First-principles data

r2SCAN+D3(BJ) run on InGa₂AlP₄ (P4̄2m) (remark: doubtful: it includes the strain energy of another functional's geometry) finished: ΔEf = -0.5 eV/atom
MACE-MPA-0 (machine-learned potential) run on SrCuO₂ (Cmmm) finished: atomic volume = 14 Å3/atom
PET-OMat-S+D3(BJ) (machine-learned potential) run on TePBr (P3m1) finished: atomic volume = 27 Å3/atom
rev-vdW-DF2 run on Bi₂Te₂SeS (P1̄), on the lattice of Sb2Te2SeS finished: calculated E_gap = 0.0 eV
MACE-MPA-0 (machine-learned potential) run on Be₂Zn₃Se₅ (R3m) finished: ΔEf = -0.7 eV/atom
r²SCAN run on ZnTeO₄ (P2/c), at 12 GPa finished: lowest zone-center optical phonon frequency (negative if imaginary) = 143.2 1/cm
HSE06 run on MoRu₂Ni (P6̄m2) (remark: without LO-TO splitting) finished: highest-frequency Γ mode without LO–TO splitting = 240 1/cm
HSE06+D3(BJ) run on VMoNbS₆ (Cm), -2% biaxial strain in the (001) plane finished: calculated E_gap = 0.0 eV
r²SCAN run on BaLaPd₂P₂ (P3̄m1), at 3 GPa finished: atomic volume = 22 Å3/atom
PET-OMAD-S+D3(BJ) (machine-learned potential) run on Al4SeS5 (P1) finished: polycrystalline transverse sound velocity = 3.057 km s⁻¹, elastic Debye temperature θD = 366.8 K
PET-MAD-S 1.6 (machine-learned potential) run on SnSi7 (P-4m2), +1.2% biaxial strain in the (001) plane finished: lattice thermal conductivity at 300 K, averaged over x, y and z = 44.35 W/m·K, κ_lat ⊥ c at 300 K = 54.25 W/m·K, lattice contribution to the c-axis thermal conductivity at 300 K = 24.54 W/m·K, mean phonon thermal conductivity κph at 300 K, excluding phonon-isotope scattering = 48.66 W/m·K
HSE06 run on NbF4 (I4/mmm), -2% uniaxial strain along [100] finished: calculated E_gap = 0.0 eV
HSE06 run on Mg₂As₂S₄BrCl (Cm), on the lattice of Mg2Sb2S4BrCl finished: calculated E_gap = 1.8 eV
PBEsol run on NaAlVO₄ (I4̄) finished: atomic volume = 15 Å3/atom
LDA run on Cd₄HgSe₅ (R3m), at 4 GPa finished: atomic volume = 26 Å3/atom
WC run on TaNbCo₆Al₄ (I4/mmm), -0.75% biaxial strain in the (001) plane finished: N(E) within ~0.4 eV of EF = 0.563 states/eV per atom